First-principles data

Si0.5Ge0.5(100)-2×1 with 1 ML of Cl (one on every dimer atom), O atom (bonded to O, and to Si of the surface; O-O 1.51 Å, O-surface Si 1.66 Å) of intact adsorbed O2, adsorbed at a surface density of 0.82 × 10¹⁴ per cm² by r2SCAN ΔSCF on r2SCAN+rVV10 geometries (remark: one random arrangement of the alloy; at best metastable, as a reacted form is lower; a bond of the surface opens; less sure, as electrons probably drifted into a level that the hole pulls down) → BE(O 1s) relative to E_vac of the surface prior to adsorption (single-line experimental calibration) 537.62 eV
bare MgO (100) substrate, surface O atom (bonded to 5 Mg, and to B of the adsorbate; 0.3 Å above the adsorbate-free surface's top heavy atom) beside reacted B2H6 (rearranged), adsorbed at a surface density of 0.71 × 10¹⁴ per cm² by HSE06 ΔSCF on r2SCAN+rVV10 geometries (remark: its lab check passed, but had no case like this; other products may be lower) → BE(O 1s) relative to E_vac of the surface prior to adsorption (single-line experimental calibration) 535.53 eV, O 1s CLS relative to the substrate component 1.83 eV
Ge(100)-(2×1), with one OH and one H on each dimer, and every OH on the same side of the row, surface O atom (bonded to H and Ge, and to In of the adsorbate; 0.3 Å above the adsorbate-free surface's top heavy atom) beside reacted InMe3 (split into C2H6In (on O) and CH3 (on Ge)), coverage 0.78 per nm² by r2SCAN ΔSCF on r2SCAN+rVV10 geometries (remark: its lab check passed, but had no case like this; other products may be lower) → BE(O 1s) relative to E_vac of the surface prior to adsorption (single-line experimental calibration) 536.81 eV
clean monoclinic ZrO2(-111) slab, surface O atom (bonded to 2 Zr, and to Ta of the adsorbate; 0.1 Å above the adsorbate-free surface's top heavy atom) beside intact adsorbed TaCl5, adsorbed at a surface density of 0.75 × 10¹⁴ per cm² by PBEsol ΔSCF on r2SCAN+rVV10 geometries (remark: its lab check passed, but had no case like this) → BE(O 1s) relative to E_vac of the surface prior to adsorption (single-line experimental calibration) 535.90 eV, O 1s CLS relative to the substrate component 0.56 eV
bare alpha-Al2O3 (1-102), surface O atom (bonded to H and 3 Al; donating an H bond to Cl; 0.1 Å above the adsorbate-free surface's top heavy atom) beside reacted HCl (split into Cl (on Al) and H (on O)), adsorbed at a surface density of 0.82 × 10¹⁴ per cm² by r2SCAN ΔSCF on r2SCAN+rVV10 geometries (remark: its lab check passed, but had no case like this; other products may be lower) → BE(O 1s) relative to E_vac of the surface prior to adsorption (single-line experimental calibration) 537.77 eV, O 1s CLS relative to the substrate component 1.75 eV, O 1s initial-state shift vs. the substrate line 1.33 eV, final-state contribution to the O 1s core-level shift relative to the substrate peak 0.42 eV
hydroxylated (001) face of monoclinic-phase HfO2 bearing 7.6 bridging OH groups per square nanometer, surface O atom (bonded to 2 Hf, and to Hf of the adsorbate; 0.5 Å below the adsorbate-free surface's top heavy atom; one of 3 alike) beside the adsorbed product of the step O-H* + O-HfCl3* → (O)2HfCl2* + HCl (earlier: HfCl4 binds at O-H and loses Cl as HCl), adsorbed at a surface density of 0.95 × 10¹⁴ per cm² by HSE06 ΔSCF on r2SCAN+rVV10 geometries (remark: its lab check passed, but had no case like this; the product may have lower forms) → BE(O 1s) relative to E_vac of the surface prior to adsorption (single-line experimental calibration) 535.58 eV, O 1s CLS relative to the substrate component 0.27 eV
bare Pt(111), O atom (in O2; bonded to O, and to Pt of the surface) of reacted O3 (split into O2 (on Pt) and O (on Pt)), coverage 0.94 per nm² by RPBE ΔSCF on r2SCAN+rVV10 geometries (remark: other products may be lower) → O 1s core-level binding energy (CLBE, Fermi-level reference, aligned to one measured peak) 530.66 eV
bare GaAs (110) substrate, O atom (bonded to 2 O) of intact adsorbed O3, adsorbed at a surface density of 0.74 × 10¹⁴ per cm² by r2SCAN ΔSCF on r2SCAN+rVV10 geometries (remark: its lab check passed, but had no case like this; at best metastable, as a reacted form is lower; a bond of the surface opens; less sure, as electrons probably drifted into a level that the hole pulls down) → BE(O 1s) relative to E_vac of the surface prior to adsorption (single-line experimental calibration) 538.31 eV
α-cristobalite SiO2(101) slab terminated by 2.4 Me3SiO and 2.4 OH groups per nm² of surface, O atom (in O2S; bonded to S, and to Si of the surface) of reacted SO2 (turned into CH3O2S (with CH3 from the slab, on Si)), adsorbed at a surface density of 0.61 × 10¹⁴ per cm² by PBEsol ΔSCF on r2SCAN+rVV10 geometries (remark: its lab check passed, but had no case like this; one of several forms of this termination; other products may be lower) → BE(O 1s) relative to E_vac of the surface prior to adsorption (single-line experimental calibration) 537.01 eV, O 1s CLS relative to the substrate component -0.21 eV
surface-hydroxylated anatase TiO2(001) (4.7 OH_t/nm²), surface O atom (bonded to O and 3 Ti; 1.8 Å below the adsorbate-free surface's top heavy atom) beside reacted F2 (split into 2 × F (on Ti)), adsorbed at a surface density of 0.78 × 10¹⁴ per cm² by PBEsol ΔSCF on r2SCAN+rVV10 geometries (remark: its lab check passed, but had no case like this; the real surface's full reconstruction is left out; other products may be lower; less sure, as electrons probably drifted into a level that the hole pulls down) → BE(O 1s) relative to E_vac of the surface prior to adsorption (single-line experimental calibration) 538.51 eV, O 1s CLS relative to the substrate component 2.82 eV
hydroxylated wurtzite ZnO(0001) (5.6 bridging OH/nm²), surface O atom (bonded to H and 2 Zn; donating an H bond to O; 0.2 Å above the adsorbate-free surface's top heavy atom) beside the adsorbed product of the step OH* + HCOOH → O2CH* + H2O, adsorbed at a surface density of 0.92 × 10¹⁴ per cm² by r2SCAN ΔSCF on r2SCAN+rVV10 geometries (remark: the slab has an unscreened polarization field; the slab's own field lowers the top's lines by roughly 0.2 eV against the substrate's; the product may have lower forms) → BE(O 1s) relative to E_vac of the surface prior to adsorption (single-line experimental calibration) 533.91 eV, O 1s CLS relative to the substrate component 0.64 eV, O 1s initial-state shift vs. the substrate line -0.38 eV
In2O3(111) (bixbyite, clean surface), O atom (bonded to C, and to In of the surface; accepting an H bond from O) of intact adsorbed hexafluoroacetylacetone (enol), adsorbed at a surface density of 0.56 × 10¹⁴ per cm² by HSE06 ΔSCF on r2SCAN+rVV10 geometries (remark: its lab check passed, but had no case like this) → BE(O 1s) relative to E_vac of the surface prior to adsorption (single-line experimental calibration) 536.67 eV, O 1s CLS relative to the substrate component 1.77 eV